Task: estimate the ωB97M-V//ωB97X-D3(BJ) result for the gas-phase ion-pair formation e⁻ + Si(nPr)(OMe)3 → Si(nPr)(OMe)2⁺ + OCH3⁻ + e⁻ (remark: not checked against measurements).
Answer: 0 K thermochemical limit for the reaction 9.43 eV

Task: estimate the DFT-r2SCAN result for C11b-WSi2 (112)[1-10] STGB with interstitial H (energetically preferred site, 0.82 nm² of boundary area per solute atom).
Answer: closest H-W separation at the solute atom 1.87 angstrom, closest H-Si separation at the solute atom 2.34 angstrom and V_Voronoi of the H solute 11.4 Å3

Task: estimate the LAK on r2SCAN geometries result for an O atom (bonded to 1 In and 2 Ga at 1.86 to 2.16 Å) (the higher in coupling of 2 such) in amorphous In-Ga-Zn-O (In:Ga:Zn = 1:2:1) (undefected host, quenched structure no. 4) (remark: such values missed their lab check; a learned potential made the glass).
Answer: ¹⁷O C_Q 5.57 MHz

Q: What does LAK on r2SCAN geometries give for an O atom (bonded to 1 In and 2 Ga; 3.35 Å from the defect) at interstitial H (charge +1; as a hydroxyl; nearest metals Ga at 2.3 Å, Zn at 2.6 Å, Ga at 2.9 Å, In at 3.1 Å and Ga at 3.2 Å) in amorphous In-Ga-Zn-O (In:Ga:Zn = 2:2:1) (remark: such values missed their lab check; a learned potential made the glass; includes a lasting rearrangement of the glass)?
A: The ¹⁷O C_Q is 5.55 MHz.

Q: What does ωB97X-D3(BJ) give for gaseous MoOCl2 (name: dichlorooxomolybdenum)?
A: The ZPE is 0.147 eV.

Task: estimate the HSE06 ΔSCF on r2SCAN geometries result for C_As in GaAs (charge -1, atom: As with 4 Ga at 2.45 to 2.52 Å, 3.9 Å from the defect) (remark: such values missed their lab check; one k-point can split like atoms by about 0.3 eV).
Answer: EB(As 3d) − EB(As 3d, perfect crystal) -0.30 eV

Task: estimate the DFT (LDA) result for polar orthorhombic (Pca21) ZrO2 with Al on 6.25% of the cation sites and compensating vacancies on 1.56% of the O sites ((001) film at -1% biaxial strain, one quasi-random Zr30Al2O63 cell, uniform polarization reversal with oxygen crossing the cation planes, through Pbcm) (remark: the same calculation in r2SCAN+rVV10 missed its lab check; real films switch at far lower fields).
Answer: intrinsic coercive field for forward switching, from the steepest slope of the energy path 17.0 MV/cm and homogeneous-switching coercive field from the path's steepest slope, backward 13.0 MV/cm

Task: estimate the r2SCAN+rVV10//rev-vdW-DF2 result for the elementary step CH2C(O)CHNC* + * → CH2C(CH)O* + CN* on Cu(111) (remark: not checked against measurements).
Answer: ΔEr (each adsorbed species calculated separately) 0.28 eV

Task: estimate the r2SCAN+rVV10 result for wurtzite AlN with Sc on 50% of the cation sites ((0001) film at +1% biaxial strain, one quasi-random Al24Sc24N48 cell, single domain) (remark: not checked against measurements).
Answer: elastic constant C11 283 GPa, elastic constant C12 168 GPa, elastic constant C13 138 GPa, elastic constant C33 117 GPa and elastic constant C44 128 GPa

Q: What does DFT-r2SCAN give for the growth-type intrinsic stacking fault (I1) on (0001) in ZnO (P6_3mc) (remark: not checked against measurements)?
A: The planar fault energy is 34.1 mJ/m² and the unrelaxed fault energy is 34.4 mJ/m².

Q: What does r2SCAN on r2SCAN+rVV10 geometries give for a substrate-free ultrathin film of anatase-type TiO2 (parent space group I41/amd, (101) orientation, 4 cation layers) (2×1 in-plane cell, uptake of 2 H2O per face per 39 Å²) (remark: not checked against measurements; sensitive to the arrangement of H)?
A: The size of the vacuum-level shift from one face to the other is 0.01 eV.

Q: What does DFT-PBEsol give for Pca2₁ Hf0.25Zr0.75O2 with 6.25% Ba on cation sites, compensated by vacancies on 3.12% of O sites (cell and ions relaxed to zero stress, single Zr23Hf7Ba2O62 SQS cell, single-domain state, 1 along the long axis, 3 along P measured from the fluorite phase) (remark: not checked against measurements)?
A: The elastic constant C11 is 329 GPa, the elastic constant C22 is 306 GPa, the elastic constant C33 is 318 GPa, the elastic constant C23 is 101 GPa, the elastic constant C13 is 100 GPa and the elastic constant C12 is 122 GPa.

Q: What does transition-state theory on rev-vdW-DF2//r2SCAN+rVV10 give for butylphosphonic acid adsorbed on TiN(111) + 1 ML O (next-layer N sites) + 1/3 ML H (on O) (0.93 nm² supercell) (remark: not checked against measurements)?
A: The Arrhenius desorption activation energy of the intact molecule at 250 °C is 1.49 eV, the log10(k_des/s⁻¹) for molecular desorption at 150 °C is 2.0, the log10(k_des/s⁻¹) for molecular desorption at 250 °C is 5.4, the log10(k_des/s⁻¹) for molecular desorption at 350 °C is 7.7 and the log10(k_des/s⁻¹) for molecular desorption at 450 °C is 9.4.

Task: estimate the rev-vdW-DF2 result for the elementary step CH2NH2* + * → CH2* + NH2* on Si-terminated TiSi2(111) in the C54 phase (remark: not checked against measurements).
Answer: ΔEr (each adsorbed species calculated separately) -0.57 eV

Task: estimate the RPBE at r2SCAN's lattice result for the (Zr_Al + O_N) complex in AlN (defect charge 0, Cs point symmetry) (remark: the ground state's spin is unsure).
Answer: mean separation of the defect's oxygen atom from 2 neighbouring aluminum atoms 1.827 angstrom

Q: What does harmonic transition-state theory on optB88-vdW//rev-vdW-DF2 give for the reaction Ni(tmeda)Cl2* → Ni(CH3N(CH2)CH2CH2N(CH3)CH3)Cl2* + H* on Al/Ni-terminated NiAl(110) precovered with 12.2 Al per nm² (1.64 nm² cell, tmeda: tetramethylethylenediamine) (remark: the same calculation in rev-vdW-DF2 missed its lab check on clean surfaces' barriers; an adsorbed state may be short-lived; it may split as it lands; only an estimate, as no saddle converged; may be too fast, as any rise to the separated fragments isn't counted)?
A: The log10 k_fwd (s⁻¹) at 200 °C is 4.8, the log10 k_fwd (s⁻¹) at 300 °C is 6.0 and the log10 k_fwd (s⁻¹) at 400 °C is 6.9.